Simulation summary

Within r2SCAN, SrGa₂As₂O₇ [R32, no. 155] is found to have a NLO coefficient d_powder of 1.54 pm/V, a maximum second-order NLO coefficient d for co-polarized fundamental and SH waves of 2.23 pm/V and a Miller's delta of 0.173 pm/V. moganite (SiO2) [C2/c] was studied in r2SCAN, where its E_hull equals 0.0 meV atom⁻¹, its atomisation energy per atom equals 6.47 eV/atom and its density ρ equals 2.63 g/cm³. In experiments on SiO2 (phase not stated), the density is 2.65 g/cm³ (crystalline). In experiments on SiO2 (quartz, P3121), the cohesive energy is 446 kcal/mol (298 K). Within r2SCAN and HSE06, cobalt(II) hydrogencyanamide [Pnnm, no. 58] is found to have an electronic dielectric constant of 3.27, an ε_ion of 2.36, a real part of the refractive index of 1.81, a double refraction of 0.356, a reflectance in the transparent region below the gap of 0.083 and an αe of 9.53 Å³ per formula unit. Ba₂MgAs₂ [Cmc2₁, no. 36] (T = 300 K) was studied in r2SCAN+rVV10, where its phonon frequency at which cumulative κ_lat reaches 50% of the total equals 34 cm-1 and its phonon frequency at which cumulative κ_lat reaches 90% of the total equals 85 cm-1.